Calculated properties

Crystal & Case & Functional & Remark & Result \\
\hline
bare Cu(111) & reaction Ru(EtCp)2 → Ru(EtCp)* + EtCp* (Ru(EtCp)2 = bis(ethylcyclopentadienyl)ruthenium) at a full inhibitor layer of octylphosphonic acid (bound by OctPO3H2 → PC8H18O3* + ½ H2; 5.4 per nm²), less one molecule per cell,, 1.48 nm² cell, gas at 10 Pa & transition-state theory on optB88-vdW//r2SCAN+rVV10 & not checked against measurements; a surface atom is drawn up, over an unknown barrier; an inhibitor lifts off the surface, over an unknown barrier; from a constrained structure, not a true saddle; includes a rearrangement of the surface; the inhibitors move aside, over an unknown barrier; the reference layer relaxed to a lower form; with estimated vibrations & log10 of the rate constant of the reaction from the adsorbed state in s⁻¹ (250 °C) -26.7 \\
bare (100) face of TiN & reaction [C4H4N]* + Mo(CO)6 → [C4H4N]Mo(CO)5* + CO at a full inhibitor layer of pyrrole (bound by pyrrole → C4H4N* + ½ H2; 3.9 per nm²), 1.78 nm² cell & r2SCAN+rVV10 & an unconfirmed saddle & reacting Mo-N distance at the transition state 2.88 Å; reacting Mo-C distance at the transition state 3.00 Å \\
clean (110) facet of W & reaction C4H7O* + H2O → C4H8O + OH* at a full inhibitor layer of butanoic acid (bound by nPrCOOH → C4H7O* + O* + ½ H2; 4.0 per nm²), 1.48 nm² cell & r2SCAN+rVV10 & this method missed its lab check on layers' densities and losses & activation barrier (from the adsorbed state) 0.47 eV; transition-state energy (relative to the separated reactants) -0.07 eV; reaction energy (from the separated reactants to the adsorbed products) -1.25 eV; reaction energy (from the separated reactants to the separated products) 0.81 eV; desorption energy of the gaseous product 2.07 eV \\
amorphous SiO$_2$ surface with an OH density of 4.1 nm⁻² & reaction O-[C3H9Si]* + CoCp(CO)2 → O-Co(CO)2* + [C3H9Si]C5H5 (CoCp(CO)2 = dicarbonyl(cyclopentadienyl)cobalt) at a full inhibitor layer of (dimethylamino)trimethylsilane (bound by SiMe3(NMe2) + H* → SiC3H9* + C2H7N; 2.8 per nm²), less one molecule per cell,, 1.45 nm² cell, gas at 10 Pa & transition-state theory on r2SCAN+rVV10 & not checked against measurements; from a constrained structure, not a true saddle; one patch of a glass that a learned potential made; the final products' energy is unknown; the slab has a lower form; with estimated vibrations & log10 of the net rate per site in s⁻¹, ignoring competing reactions (150 °C) -41.3; log10 of the net rate per site in s⁻¹, ignoring competing reactions (250 °C) -33.5; log10 of the net rate per site in s⁻¹, ignoring competing reactions (350 °C) -28.2 \\
amorphous Al$_2$O$_3$ surface with an OH density of 7.2 nm⁻² & reaction O-H* + MoO2(acac)2 → O-MoO2(acac)* + Hacac (MoO2(acac)2 = bis(acetylacetonato)dioxomolybdenum) at a full inhibitor layer of aniline (bound by aniline + OH* → C6H6N* + H2O; 4.5 per nm²), less one molecule per cell,, 1.11 nm² cell & r2SCAN+rVV10 & one patch of a glass that a learned potential made; the slab has a lower form & Bader charge of the reacting H atom at the transition state 0.65 e; Bader charge of the reacting Mo atom at the transition state 2.50 e \\
amorphous HfO2 with 6.7 OH per nm² & tetraisopropoxohafnium adsorbed on a full inhibitor layer of (dimethylamino)trimethylsilane (bound by SiMe3(NMe2) + H* → SiC3H9* + C2H7N; 2.5 per nm²), 1.19 nm² cell & r2SCAN+rVV10 & crowded by its periodic images; one patch of a glass that a learned potential made & shortest distance from the molecule's H to the surface's H 2.00 Å; height of the precursor's Hf above the undisturbed layer's top heavy atom 1.3 Å; net Bader charge of the adsorbed molecule 0.00 e \\
clean (0001) facet of Ru & reaction Ru(EtCp)(dmpd) → C14H19Ru* + H* (by C-H scission; Ru(EtCp)(dmpd) = (2,4-dimethylpentadienyl)(ethylcyclopentadienyl)ruthenium) at a full inhibitor layer of ethanol (bound by EtOH → C2H5O* + ½ H2; 5.7 per nm²), 1.57 nm² cell, gas at 10 Pa & transition-state theory on optB88-vdW//r2SCAN+rVV10 & not checked against measurements; an unconfirmed saddle; the inhibitors move aside, over an unknown barrier; with estimated vibrations & Arrhenius activation energy of the reaction from the adsorbed state (250 °C) 1.65 eV; log10 of the rate constant of the reaction from the adsorbed state in s⁻¹ (250 °C) -1.9; log10 of the reverse rate constant in s⁻¹ (250 °C) 9.2; log10 of the reaction probability per collision (250 °C) -14.4 \\
model native oxide of Mo: a-MoO$_3$, 4.1 OH nm⁻² & reaction O-H* + Ru(EtCp)2 → O-Ru(EtCp)* + EtCpH (Ru(EtCp)2 = bis(ethylcyclopentadienyl)ruthenium) at a full inhibitor layer of bis(dimethylamino)dimethylsilane (bound by SiMe2(NMe2)2 + H* → SiC4H12N* + C2H7N; 2.0 per nm²), 1.46 nm² cell, gas at 10 Pa & transition-state theory on HSE06-D3(BJ)//r2SCAN+rVV10 & not checked against measurements; a higher saddle may lie on the way; a spectator ligand has slipped on or left its metal; a structure isn't fully relaxed; no saddle was found; one patch of a glass that a learned potential made; the products lie above the transition state; with estimated vibrations & log10 of the net rate per site in s⁻¹, ignoring competing reactions (150 °C) -30.0; log10 of the net rate per site in s⁻¹, ignoring competing reactions (250 °C) -24.4; log10 of the net rate per site in s⁻¹, ignoring competing reactions (350 °C) -20.6 \\
clean C54-TiSi$_2$(001) surface & H2 adsorbed on a full inhibitor layer of 3-hexyne (bound by hexyne → C6H9* + H*; 2.6 per nm²), 1.57 nm² cell, gas at 10 Pa & transition-state theory on r2SCAN+rVV10 & this method missed its lab check on layers' densities and losses; the slab has a lower form & log10 of the equilibrium fractional coverage by the intact molecule, ignoring reactions (250 °C) -9.8 \\
amorphous WO3 with 4.1 OH per nm² (a model of tungsten's native oxide), carrying the product of O-H* + Ru(EtCp)(dmpd) → O-Ru(EtCp)* + Hdmpd & reaction Ru(EtCp)* + H2 → RuH* + EtCpH, 1.46 nm² cell & r2SCAN+rVV10 & one patch of a glass that a learned potential made; the precursor's own reaction is doubtful & Bader charge of the reacting Ru atom at the transition state 0.94 e \\
clean (110) facet of Mo & H2 adsorbed on a full inhibitor layer of iodoethane (bound by EtI → C2H5* + I*; 2.6 per nm²), 1.54 nm² cell & transition-state theory on r2SCAN+rVV10 & this method missed its lab check on layers' densities and losses & log10 of the prefactor of molecular desorption in s⁻¹ (250 °C) 11.7; log10 of the rate constant of molecular desorption in s⁻¹ (150 °C) 12.1; log10 of the rate constant of molecular desorption in s⁻¹ (250 °C) 12.1; log10 of the rate constant of molecular desorption in s⁻¹ (350 °C) 12.0; log10 of the rate constant of molecular desorption in s⁻¹ (450 °C) 11.9 \\
hydroxylated hexagonal La2O3(0001), with 10.0 OH per nm² & reaction O-H* + Ru(EtCp)2 → O-Ru(EtCp)* + EtCpH (Ru(EtCp)2 = bis(ethylcyclopentadienyl)ruthenium) at a full inhibitor layer of aniline (bound by aniline + OH* → C6H6N* + H2O; 3.3 per nm²), less one molecule per cell,, 1.20 nm² cell & HSE06-D3(BJ)//r2SCAN+rVV10 & not checked against measurements; the slab has a lower form; the surface has many forms, and lower ones may exist & transition-state energy (relative to the separated reactants) 1.98 eV; activation barrier (from the adsorbed state) 3.04 eV; shift of the transition-state energy by the inhibitor (inhibited less uninhibited surface, each at its best site) 0.65 eV \\